1. In$_{4}$GaAs$_{5}$ [Imm2, #44], shear strain of +0.75% between the [010] and [100] directions: DFT-r2SCAN strain energy 0.104 meV per atom, shear stress σ$_{s}$ 0.159 GPa
2. WReS$_{3}$Se [P3m1, #156]: PBE+D3(BJ) enthalpy of formation -0.6 eV/atom
3. W$_{4}$MoN$_{5}$ [P$\bar{6}$m2, #187], -1% (0001) biaxial strain: DFT-PBE V/N 10 Å3/atom
4. titanium aluminide [P$\bar{6}$m2, #187]: DFT (LDA) density of states within about 0.2 eV of the Fermi energy 1.271 states/eV per atom, average v$_{F}$ 2.903 10⁵ m/s, largest atomic spin magnetic moment 0.001 Bohr magnetons